Computed values

AuRu4Zr5 [P4/mmm]
functional: r2SCAN meta-GGA
Fermi-level DOS projected onto Zr 4d orbitals (per eV per Zr atom): 0.48
Fermi-level DOS projected onto Ru 4d orbitals (per eV per Ru atom): 0.22
Fermi-level DOS projected onto Au 5d orbitals (per eV per Au atom): 0.11

Ga4Ir5Sr2 [Fmmm]
functional: r2SCAN meta-GGA
Fermi-level DOS projected onto Sr 4d orbitals (per eV per Sr atom): 0.23
Fermi-level DOS projected onto Ir 5d orbitals (per eV per Ir atom): 0.73
Fermi-level DOS projected onto Ga 4s orbitals (per eV per Ga atom): 0.045
Fermi-level DOS projected onto Ga 4p orbitals (per eV per Ga atom): 0.39

ReMo4V5 [P4/mmm]
functional: r2SCAN meta-GGA
Fermi-level DOS projected onto V 3d orbitals (per eV per V atom): 0.48
Fermi-level DOS projected onto Mo 4d orbitals (per eV per Mo atom): 0.40
Fermi-level DOS projected onto Re 5d orbitals (per eV per Re atom): 0.24

Ba2SiN2 [Cmce]
functional: r2SCAN meta-GGA
Fermi-level DOS projected onto Ba 5d orbitals (per eV per Ba atom): 0.062
Fermi-level DOS projected onto Si 3p orbitals (per eV per Si atom): 0.092
Fermi-level DOS projected onto N 2p orbitals (per eV per N atom): 0.065

GaRuU [P-62m]
functional: r2SCAN meta-GGA
Fermi-level DOS projected onto U 6d orbitals (per eV per U atom): 0.54
Fermi-level DOS projected onto U 5f orbitals (per eV per U atom): 1.35
Fermi-level DOS projected onto Ru 4d orbitals (per eV per Ru atom): 0.41
Fermi-level DOS projected onto Ga 4s orbitals (per eV per Ga atom): 0.040
Fermi-level DOS projected onto Ga 4p orbitals (per eV per Ga atom): 0.36

PtNi2Y5 [I4/mcm]
functional: r2SCAN meta-GGA
Fermi-level DOS projected onto Y 4d orbitals (per eV per Y atom): 1.10
Fermi-level DOS projected onto Ni 3d orbitals (per eV per Ni atom): 0.46
Fermi-level DOS projected onto Pt 5d orbitals (per eV per Pt atom): 0.16

AlCoFe4 [P4/mmm]
functional: r2SCAN meta-GGA
Fermi-level DOS projected onto Fe 3d orbitals (per eV per Fe atom): 0.60
Fermi-level DOS projected onto Co 3d orbitals (per eV per Co atom): 0.45
Fermi-level DOS projected onto Al 3p orbitals (per eV per Al atom): 0.19

La2MnAgN [P4/mmm]
functional: r2SCAN meta-GGA
Fermi-level DOS projected onto La 5d orbitals (per eV per La atom): 1.06
Fermi-level DOS projected onto La 4f orbitals (per eV per La atom): 0.11
Fermi-level DOS projected onto Mn 3d orbitals (per eV per Mn atom): 0.48
Fermi-level DOS projected onto Ag 4d orbitals (per eV per Ag atom): 0.10
Fermi-level DOS projected onto N 2p orbitals (per eV per N atom): 0.064

GaIr2Sc [P4/mmm]
functional: r2SCAN meta-GGA
Fermi-level DOS projected onto Sc 3d orbitals (per eV per Sc atom): 0.082
Fermi-level DOS projected onto Ir 5d orbitals (per eV per Ir atom): 0.52
Fermi-level DOS projected onto Ga 4s orbitals (per eV per Ga atom): 0.013
Fermi-level DOS projected onto Ga 4p orbitals (per eV per Ga atom): 0.10

Pd6In5Ga [Cmmm]
functional: r2SCAN meta-GGA
Fermi-level DOS projected onto Pd 4d orbitals (per eV per Pd atom): 0.18
Fermi-level DOS projected onto In 5s orbitals (per eV per In atom): 0.070
Fermi-level DOS projected onto In 5p orbitals (per eV per In atom): 0.26
Fermi-level DOS projected onto Ga 4s orbitals (per eV per Ga atom): 0.095
Fermi-level DOS projected onto Ga 4p orbitals (per eV per Ga atom): 0.26

NiSnTe [Pmn21]
functional: r2SCAN meta-GGA
Fermi-level DOS projected onto Ni 3d orbitals (per eV per Ni atom): 0.44
Fermi-level DOS projected onto Sn 5s orbitals (per eV per Sn atom): 0.084
Fermi-level DOS projected onto Sn 5p orbitals (per eV per Sn atom): 0.18
Fermi-level DOS projected onto Te 5s orbitals (per eV per Te atom): 0.031
Fermi-level DOS projected onto Te 5p orbitals (per eV per Te atom): 0.34

FeMn3 [Pmmm]
functional: r2SCAN meta-GGA
Fermi-level DOS projected onto Mn 3d orbitals (per eV per Mn atom): 0.44
Fermi-level DOS projected onto Fe 3d orbitals (per eV per Fe atom): 0.71

Mo3Sc [Immm]
functional: r2SCAN meta-GGA
Fermi-level DOS projected onto Sc 3d orbitals (per eV per Sc atom): 0.64
Fermi-level DOS projected onto Mo 4d orbitals (per eV per Mo atom): 0.89

Ni2Hf2P3 [C2/m]
functional: r2SCAN meta-GGA
Fermi-level DOS projected onto Hf 5d orbitals (per eV per Hf atom): 0.39
Fermi-level DOS projected onto Ni 3d orbitals (per eV per Ni atom): 0.49
Fermi-level DOS projected onto P 3p orbitals (per eV per P atom): 0.23

YbMnSi2O7 [C2]
functional: r²SCAN+U
Fermi-level DOS projected onto Yb 5d orbitals (per eV per Yb atom): 0.002
Fermi-level DOS projected onto Yb 4f orbitals (per eV per Yb atom): 1.22
Fermi-level DOS projected onto Mn 3d orbitals (per eV per Mn atom): 0.060
Fermi-level DOS projected onto Si 3p orbitals (per eV per Si atom): 0.001
Fermi-level DOS projected onto O 2p orbitals (per eV per O atom): 0.023

InZn4 [Cmcm]
functional: r2SCAN meta-GGA
Fermi-level DOS projected onto Zn 3d orbitals (per eV per Zn atom): 0.008
Fermi-level DOS projected onto In 5s orbitals (per eV per In atom): 0.11
Fermi-level DOS projected onto In 5p orbitals (per eV per In atom): 0.36